DFT results

With r2SCAN with HSE06 band edges, we obtain for Na_Ca in PbCl2-type CaF2 (remark: further charges may be stable) an emission width at 300 K (electron capture at charge 0) of 1.03 eV.
Calculations on interstitial Pd in Ca2PdO4 in Pbam with r2SCAN with HSE06 band edges yield an emission width at 300 K (hole capture at charge 0) of 0.34 eV.